First-principles data

HSE06 predicts that zinc replacing gallium (Zn$_{Ga}$) in zinc blende GaP (with the pure elements as reservoirs) (remark: not checked against measurements) has a ΔH$_f$ (E$_F$ = E$_{VBM}$ + E$_g$/2) of 0.35 eV, a stable charge state q at midgap E$_F$ of -1 e and an E$_f$(q = -1, E$_F$ = E$_{VBM}$) of 1.48 eV. r2SCAN+rVV10 gives a C atom (in C6H17N3Sn; bonded to 2 H and N) of the adsorbed product of the step O-Sn(NMe2)3* + H → O-Sn(NMe2)2(NMeCH2)* + H2 (earlier: Sn(NMe2)4 binds at O-H and loses NMe2 as HNMe2) on α-cristobalite SiO$_2$(101) with 4.9 Q³ silanols/nm² (coverage 0.61 per nm²) (remark: the product may have lower forms) a C–H bond length of 1.08 Å, a C–N bond length of 1.38 Å and a z coordinate relative to the highest non-hydrogen atom of the slab without adsorbate of 3.7 Å.